With MACE-MPA-0 (machine-learned potential), we obtain for SnSTe in Pm, no. 6 (63% unlike-species pairs, Pm ordering) (remark: doubtful: it includes the strain energy of another functional's geometry) a total energy with respect to the Aem2-ordered phase of -13.66 meV per atom.